freestanding Hf0.5Zr0.5O2 membrane with (101) faces and 8 cation layers, derived from the polar oIII polymorph (Pca2_1), polar axis c, Hf and Zr in alternate planes, with 3 HCl taken up on each face per 37 Å² cell by r2SCAN+rVV10 (remark: not checked against measurements; it may have no barrier to the lower form; only metastable) → cation-plane spacing d(7–8), numbered inwards from the face at the positive end of the polarisation 1.916 Å